DFT results

Q: What does r2SCAN+rVV10 give for amorphous Ti44Hf32Y24 oxide (remark: a learned potential made the glass)?
A: The dielectric constant (electronic part) is 4.67 and the ε(0) is 22.2.

Task: estimate the r2SCAN+rVV10 result for non-crystalline Te-As (27 at.% As, balance Te) (remark: a learned potential made the glass).
Answer: dielectric constant (electronic part) 16.7 and ε(0) 34.4

Q: What does r2SCAN+rVV10 give for non-crystalline Se-Ge-Te (23 at.% Ge and 9 at.% Te, balance Se) (remark: a learned potential made the glass)?
A: The dielectric constant (electronic part) is 6.89 and the ε(0) is 9.10.

Task: estimate the r2SCAN+rVV10 result for non-crystalline Si-Al-O (cation ratio Si:Al = 79:21) (remark: a learned potential made the glass).
Answer: dielectric constant (electronic part) 2.21 and ε(0) 4.27

Q: What does r2SCAN+rVV10 give for non-crystalline Si30.3Zr6.1Al1.9O33.3N28.3 (remark: a learned potential made the glass)?
A: The dielectric constant (electronic part) is 3.49 and the ε(0) is 8.31.

Task: estimate the r2SCAN+rVV10 result for non-crystalline zinc hafnium indium oxide (Zn0.73Hf0.19In0.08O1.23) (remark: a learned potential made the glass).
Answer: dielectric constant (electronic part) 4.19 and ε(0) 14.4

Task: estimate the r2SCAN+rVV10 result for non-crystalline IGTO (Ga:In:Sn = 50:27:23) (remark: a learned potential made the glass).
Answer: dielectric constant (electronic part) 4.07 and ε(0) 14.2

Task: estimate the r2SCAN+rVV10 result for glassy TiO$_2$–ZrO$_2$ (84 mol% TiO$_2$, 16 mol% ZrO$_2$) (remark: a learned potential made the glass).
Answer: dielectric constant (electronic part) 5.67 and ε(0) 33.6